Within PET-MAD-S 1.6 (machine-learned potential), ordered IrAuGa1.5Al1.5 in Pm, #6 (+0.8% strain applied along the [001] axis) is found to have a volume of 17 Å³ per atom.